amorphous indium-gallium oxide (1:1 In:Ga), O atom (bonded to 3 In and 1 Ga; 3.10 Å from the defect) at interstitial H (charge -1; as a hydroxyl; nearest metals In at 2.4 Å, In at 2.5 Å, Ga at 2.8 Å, In at 2.9 Å and In at 3.0 Å) by LAK on r²SCAN geometries (remark: such values missed their lab check; a learned potential made the glass; it may ionize in a larger cell; metals trap two of the electrons, and in HSE06 such forms are almost never as stable as charge +1; includes a lasting rearrangement of the glass) -> ¹⁷O QCC (C_Q) 2.13 MHz